First-principles data

Q: What does r2SCAN meta-GGA give for Sc$_4$RuAl$_3$ in No. 123?
A: The 1D u$_{rms}$(Sc) at 298 K is 0.081 angstrom, the 1D u$_{rms}$(Ru) at 298 K is 0.072 angstrom and the 1D u$_{rms}$(Al) at 298 K is 0.094 angstrom.

Q: What does r2SCAN meta-GGA give for SmNiGa$_2$ in No. 65?
A: The 1D u$_{rms}$(Sm) at 298 K is 0.084 angstrom, the 1D u$_{rms}$(Ni) at 298 K is 0.079 angstrom and the 1D u$_{rms}$(Ga) at 298 K is 0.088 angstrom.

Task: estimate the r2SCAN+rVV10 result for Pb$_2$Bi$_2$Se$_5$ in No. 164.
Answer: 1D u$_{rms}$(Pb) at 298 K 0.113 angstrom, 1D u$_{rms}$(Bi) at 298 K 0.113 angstrom and 1D u$_{rms}$(Se) at 298 K 0.102 angstrom

Task: estimate the r2SCAN meta-GGA result for Y$_6$MoO$_{12}$ in No. 148.
Answer: 1D u$_{rms}$(Y) at 298 K 0.068 angstrom, 1D u$_{rms}$(Mo) at 298 K 0.059 angstrom and 1D u$_{rms}$(O) at 298 K 0.081 angstrom